With r2SCAN's bands fitted to HSE06's (with spin-orbit coupling), we obtain for Sr3LaBi3 (space group #5) an E_CBM − E_VBM of the bands used (HSE06+SOC) of 0.34 eV. Calculations on PbSn2GeTe4 (space group Pm) with perturbation theory (r2SCAN) yield an AMSET input high-frequency relative permittivity of 19.5. Calculations on NiAs-type BaO (carriers: electrons) with PBEsol, with HSE06's band energies yield a best-axis electron mobility from a full-matrix-element calculation of 40 cm² V⁻¹ s⁻¹, an in-plane (basal) mobility of electrons in a uniaxial crystal of 35 cm² V⁻¹ s⁻¹, an electron mobility along the c axis of a tetragonal, trigonal or hexagonal crystal of 40 cm² V⁻¹ s⁻¹, an electron weighted mobility μ_w (mobility × DOS mass^(3/2)) of 51 cm² V⁻¹ s⁻¹, an electron transport lifetime τ_tr of 12 fs and a magnitude of the Seebeck coefficient at an electron concentration of 10¹⁸ cm⁻³ in that model of 470 uV/K. Calculations on Ag2MgGeTe4 (space group #82) (temperature: 300) with r²SCAN yield a c-axis κ_lat at 300 K from first-principles Boltzmann transport (r²SCAN) of 1.06 W/(m·K). With HSE, we obtain for ZrMo2O8 (space group #15) a calculated energy band gap of 4.40 eV. Calculations on HgIn4Br5 (space group #83) with Meep, on r2SCAN+rVV10 yield a dense L/S contrast of the mask of 93.8 % and a mask's best-focus shift between two pitches of 10.2 nm. With r2SCAN, with independent particles, we obtain for LaRuSn3 (space group #223) a k_film(193 nm) of 2.34, a n_film(193 nm) of 1.20 and a thickness needed to block 193 nm light to OD 3 of 47 nm. With r²SCAN, we obtain for delta-TiN a reflectivity difference ΔR between polarisations at λ = 633 nm of 0 points.